Simulation summary

formula  symmetry  case  method  result
GaInAsP  #26  (010) slab, 21.5 Å film  PW91  conduction band minimum below the vacuum level 4.31 eV
rock-salt strontium oxide  #225  (110) slab, 3.6 Å film  DFT (r2SCAN)  ionization potential (IP) 3.22 eV
Cu3Au-type Zn$_3$Ti  -  (111) slab, 6.7 Å film  DFT-PBE  theoretical band gap E$_g$ 0.00 eV
Al$_2$SeS  #187  -  DFT (LDA)  theoretical widest gap in the density of states around E$_F$ 1.106 eV; theoretical E$_{LUMO}$ − E$_{HOMO}$ 1.106 eV